## Pm-3m PdCu3(100) on P63mc AlN(11-20)
r2SCAN+rVV10 results
remark: this method failed a lab check: work of separation
ideal work of separation (W_sep): 2.08 J m⁻²

## In2Se3-oct on PtO2
r2SCAN+rVV10 with HSE06 band edges results
remark: this method failed a lab check: barrier for holes
band offset VBM(PtO2) − VBM(In2Se3-oct): -1.21 eV

## HfO2 (001) [P4_2/nmc] on AlInN2 (100) [Pmc2_1] [wurtzite (11-20)]
r2SCAN+rVV10 with HSE06 band edges results
band offset VBM(HfO2) − VBM(AlInN2): -1.69 eV
band offset CBM(HfO2) − CBM(AlInN2): 2.10 eV

## MgPdF6 (0001) [R-3] covered by MoSe2 (0001) [P6_3/mmc]
r2SCAN+rVV10 results
ideal work of separation (W_sep): 0.470 J m⁻²
shortest interatomic distance across the interface: 2.95 angstrom
interface dipole barrier: -2.92 eV

## Cmcm HfSi2(021) on Pm-3m SrMg(110)
r2SCAN+rVV10 results
ideal work of separation (W_sep): 1.86 J m⁻²
shortest interatomic distance across the interface: 2.61 angstrom
Φ(HfSi2) − Φ(SrMg): 1.97 eV

## Cu2HgSiS4 (010) [Pmn2_1] covered by YSi (010) [Cmcm]
r2SCAN+rVV10 results
shortest interatomic distance across the interface: 2.36 angstrom
interface dipole barrier: -2.23 eV

## PtGe2 (010) [Pnnm] covered by V3Sb (110) [Pm-3n], coincidence cell 2
r2SCAN+rVV10 results
ideal work of separation (W_sep): 4.55 J m⁻²
shortest interatomic distance across the interface: 2.38 angstrom
Φ(V3Sb) − Φ(PtGe2): -0.867 eV

## RbF (100) [Fm-3m] covered by K2MgH4 (001) [I4/mmm]
r2SCAN+rVV10 results
ideal work of separation (W_sep): 0.451 J m⁻²
shortest interatomic distance across the interface: 2.74 angstrom
interface dipole barrier: 0.525 eV

## Zr (0001) [P6_3/mmc] covered by Ti (0001) [P6_3/mmc]
r2SCAN+rVV10 results
ideal work of separation (W_sep): 4.03 J m⁻²
shortest interatomic distance across the interface: 2.75 angstrom
Φ(Ti) − Φ(Zr): 0.422 eV

## RuAl2 (101) [Fddd] covered by NiSb (10-10) [P6_3/mmc]
r2SCAN+rVV10 results
remark: this method failed a lab check: work of separation
ideal work of separation (W_sep): 1.81 J m⁻²

## Os (0001) in contact with β-gallia-type Ga2O3 (100)
r2SCAN+rVV10 results
interfacial separation: 2.17 angstrom

## Au (111) in contact with YVO4 (100)
r2SCAN+rVV10 results
interfacial separation: 2.25 angstrom

## SrS (100) [Fm-3m] covered by InBi (001) [P4/nmm]
r2SCAN+rVV10 results
shortest interatomic distance across the interface: 3.47 angstrom
interface dipole barrier: 0.540 eV

## MgGa2SnN4 (space group I-42m)
r2SCAN+rVV10 results
E_form: -0.59 eV/atom

## Fd-3m Si(100) on R-3m Ba3As2O8(01-12), fit 2
r2SCAN+rVV10 results
ideal work of separation (W_sep): 0.920 J m⁻²
shortest interatomic distance across the interface: 1.76 angstrom
interface dipole barrier: 2.54 eV

## SrTa2O6 (101) [Pnma] covered by Sb2Te3 (0001) [R-3m]
r2SCAN+rVV10 results
ideal work of separation (W_sep): 0.349 J m⁻²
shortest interatomic distance across the interface: 2.71 angstrom
interface dipole barrier: 0.583 eV

## LaSF (001) [P4/nmm] covered by Sr2TiO4 (001) [I4/mmm]
r2SCAN+rVV10 results
ideal work of separation (W_sep): 1.01 J m⁻²
shortest interatomic distance across the interface: 2.77 angstrom
interface dipole barrier: -2.71 eV

## GaAs (110) [F-43m] on La2O3 (110) [Ia-3]
r2SCAN+rVV10 with HSE06 band edges results
band offset VBM(GaAs) − VBM(La2O3): 2.79 eV
band offset CBM(GaAs) − CBM(La2O3): -0.816 eV

## CdZn7Se8 (space group F-43m, No. 216)
r2SCAN results
magnetization M: 0.00 μB per atom

## P-3m1 NiTe2(0001) on Fd-3m SrPd2(111)
r2SCAN+rVV10 results
ideal work of separation (W_sep): 1.54 J m⁻²
shortest interatomic distance across the interface: 2.50 angstrom
Φ(NiTe2) − Φ(SrPd2): 1.77 eV

## Cmcm ScGe2(010) on I4/mmm Ba2SnO4(001)
r2SCAN+rVV10 with HSE06 band edges results
remark: this method failed a lab check: a barrier's change between two metals on one substrate
Schottky barrier Φn: 0.882 eV
Schottky barrier Φp: 3.54 eV

## BaF2 (110) [Fm-3m] covered by Ni3P (110) [I-4]
r2SCAN+rVV10 results
remark: this method failed a lab check: work of separation
ideal work of separation (W_sep): 0.570 J m⁻²

## ZnxCd1−xSe (x = 0.5625)/InxGa1−xAs (x = 0.5) heterojunction grown on InP(110)
HSE06 + spin-orbit coupling results
band offset VBM(Zn0.5625Cd0.4375Se) − VBM(In0.5Ga0.5As): -0.895 eV
calculated Eg(Zn0.5625Cd0.4375Se): 1.76 eV
calculated Eg(In0.5Ga0.5As): 0.644 eV

## a-SiO2 covered by Bi3Ta
r2SCAN results
remark: a learned potential made the glass
gate electrode EWF: 4.05 eV
vacuum work function of the electrode cleaved from the insulator: 4.05 eV
rigid work of separation: 0.032 J m⁻²